First-principles data

Task: estimate the SevenNet-0 (machine-learned potential) result for CsCl-type cobalt monosilicide (Pm-3m).
Answer: relative total energy (P213 phase taken as zero) 186.2 meV atom⁻¹